Calculated properties

With SOGGA11, we obtain for tetragonal KCu2VO4 [I-42m] a min. optical phonon freq. at Γ (imag. as negative) of -79.73 cm⁻¹.

With PBEsol, we obtain for trigonal Cs2LiInF6 [P-3m1] (+1.5% [11-20]/[0001] shear strain) a computed electronic band gap of 5.58 eV.

With PBEsol, we obtain for tetragonal Cd2HgZnS4 [P-4m2] a computed electronic band gap of 0.66 eV.

With LDA, we obtain for Al3N2As [I-4m2] (on the lattice of Al3N2P) a DOS within ~0.2 eV of EF of 0.111 states/eV per atom.

With rev-vdW-DF2, we obtain for tetragonal SrGaN [P4/nmm] (-1% axial strain in the [100] direction) a DOS within ~0.2 eV of EF of 0.171 states/eV per atom, a total energy per atom referenced to zero strain of 0.551 meV per atom and a σ_uniaxial (tensile > 0) of -0.919 GPa.

With r2SCAN, we obtain for trigonal CaTlO6Cl [P312] an electron effective mass m* of 0.45 m₀.

Calculations on rhombohedral Al5NP3As [R3m] with MS0 yield a computed Eg (direct) of 0.433 eV.

Calculations on tetragonal Nb2MoZn [P4/mmm] with MACE-MPA-0 (machine-learned potential) yield a volume of 16.5 Å³/atom.